Calculated properties

Calculations on Ti3Te2O12 [P321] with r²SCAN yield a ρ of 4.96 g/cm^3, an energy relative to competing phases of 27 meV atom⁻¹ and an E_coh per atom of 5.27 eV per atom.